{"compound": "BaCuSe2 (001) surface", "space_group": "No. 129", "system": "9.4-Å-thick slab", "method": "DFT-PBEsol", "density of states within about 0.2 eV of the Fermi energy [states/eV per atom]": 0.408}
{"compound": "Si8CGe7", "space_group": "No. 25", "system": "Ga-on-Si substitution (GaSi) (site 4 of 6), 1/16 substitution", "method": "PET-OMAD-S (machine-learned potential)", "substitution energy E_sub [eV]": 0.45}
{"compound": "VPt4 (101) surface", "space_group": "No. 87", "system": "9.8-Å-thick slab", "method": "DFT-r2SCAN", "surface energy γ [J/m^2]": 2.39}
{"compound": "anorpiment (arsenic(III) sulfide)", "system": "Sb-on-As substitution (SbAs) (site 1 of 4), 1/16 substitution", "method": "DFT (LDA)", "remark": "doubtful: it includes the strain energy of another functional's geometry", "substitution energy E_sub [eV]": -0.23}